transition-state theory on ωB97M-V//r2SCAN+rVV10 gives tricarbonyl(trimethylenemethane)ruthenium adsorbed on a full inhibitor layer of (3-aminopropyl)triethoxysilane (bound by APTES + H* → SiC7H18NO2* + C2H6O; 1.4 per nm²), less one molecule per cell, on a-SiO2 with a surface OH coverage of 4.1 per nm² (1.45 nm² cell, gas at 10 Pa) (remark: not checked against measurements; one patch of a glass that a learned potential made; the slab has a lower form; with estimated vibrations) a common logarithm of the fraction of sites occupied by the intact molecule at equilibrium at 250 °C, disregarding reactions of -6.8.